Formula & Symmetry & Case & Method & Remark & Result \\
\hline
ordered Al0.625Ga0.375N & C222, No. 21 & +0.75% uniaxial strain along [100] & HSE06 & - & a-axis length 5.844 Å; b-axis lattice constant 8.186 Å; c lattice constant 5.807 Å; ρ 5.454 g/cc; ⟨dNN⟩ 2.022 Å; min. Ga–1NN distance 2.055 Å \\
paraelectric PbBi2Ta2O9 & - & - & MN15-L & - & harmonic average of the effective mass of holes over crystal directions 0.771 mₑ; median energy of optical excitations 6.953 eV \\
Na2BePbP2 & P3m1, No. 156 & - & r2SCAN & - & calculated minimum vertical band gap 1.096 eV \\
Co2Ni & P-3m1, No. 164 & - & EAM (force field) & - & modulus of rigidity (Hill average) 69.51 GPa; E_VRH 184.6 GPa; C11 299.7 GPa; C12 130.8 GPa; C13 106.3 GPa; C33 321.1 GPa \\
KAuH3 & I4/mmm & - & vdW-DF2 & - & C13 9.02 GPa; C33 44.98 GPa; C44 8.08 GPa; Poisson's ratio from the Hill-averaged bulk and shear moduli 0.272; longitudinal wave velocity of the polycrystalline aggregate 2.611 km s⁻¹; transverse elastic wave velocity in the polycrystal 1.461 km s⁻¹ \\
CaCu2As2 & P4/nmm, No. 129 & - & SevenNet-0 (machine-learned potential) & - & C44 9.20 GPa; Poisson's ratio from the Hill-averaged bulk and shear moduli 0.426; longitudinal wave velocity of the polycrystalline aggregate 4.123 km s⁻¹; transverse elastic wave velocity in the polycrystal 1.479 km s⁻¹; elastic Debye temperature θD 191.0 K \\
FeRhPdGa & F-43m, No. 216 & - & PET-OMat-S (machine-learned potential) & without LO-TO splitting & highest phonon wavenumber at q = 0 (without LO–TO splitting) 198 cm^-1 \\
Pd2Bi & Cmc2_1, No. 36 & - & PBEsol & - & ΔEf -0.2 eV/atom \\